Calculations on Ta12Ag2Ir13 (Fmm2) (middle pair) with PBEsol (remark: doubtful: the cells may differ in a second way, such as a distortion that only some of them made, so their differences needn't come from the stated change) yield a pair interaction energy (negative = attractive) of -0.034 eV.
Calculations on Sr$_{6}$Au$_{9}$Ag$_{3}$Al$_{10}$Cd$_{2}$ (P2) (short dopant–dopant distance) with PET-MAD-S 1.6 (machine-learned potential) yield a pair interaction energy (negative = attractive) of 0.037 eV.